Calculated properties

crystal, case, theory, remark, average absolute nuclear quadrupole coupling constant C_Q of ⁶⁷Zn across all sites [MHz], mean absolute ⁶⁷Zn C_Q of the 15 ZnO4 sites [MHz], mean absolute ⁶⁷Zn C_Q of the 7 ZnO5 sites [MHz]
low-density amorphous InGaZnO4 (5.53 g/cm³), "24 Zn atoms, sample 2, generated by quenching, no defect introduced", r²SCAN, such values missed their lab check; a learned potential made the glass, 25.1, 23.4, 22.1